DFT results

Calculations on the protonolysis reaction Ti(CH₃O)F₃(g) + CH₃OH(g) → Ti(CH₃O)₂F₂(g) + HF(g) with r²SCAN-D4//ωB97X-D3(BJ) (remark: the same calculation in ωB97M-V missed its lab check on activation energies; the saddle lies below the separated products) yield a 298 K activation enthalpy for the singlet channel measured from the separated-reactant asymptote of 7.2 kJ/mol.
With r²SCAN-D4//ωB97X-D3(BJ), we obtain for the gas-phase protolysis RuCp2 + HBr → RuCpBr + CpH (remark: the same calculation in ωB97M-V missed its lab check on activation energies; the saddle lies below the separated products) a 298 K activation enthalpy for the singlet channel measured from the separated-reactant asymptote of 109.4 kJ/mol.